Calculated properties

Crystal, Case, Method, Remark, Onset of the O K-edge absorption (where the cross-section reaches 0.25 Mb) [eV], Centroid of the O K-edge absorption (over 528 to 548 eV) [eV], Peak energy of the O K-edge absorption (1st of 4 peaks) [eV], Peak energy of the O K-edge absorption (2nd of 4 peaks) [eV], Peak energy of the O K-edge absorption (3rd of 4 peaks) [eV], Peak energy of the O K-edge absorption (4th of 4 peaks) [eV]
amorphous oxide of In and Ga in the atomic ratio 1:5, "O atom (neighbours Ga at 1.78 Å (which has 4 O), Ga at 1.85 Å (5 O), Ga at 2.03 Å (5 O)), defect-free, quenched sample 3, 1 eV broadening, energy scale calibrated to ZnO's measured peak", r2SCAN with a full core hole, such values missed their lab check; a learned potential made the glass, 532.67, 539.01, 535.2, 537.6, 540.8, 545.0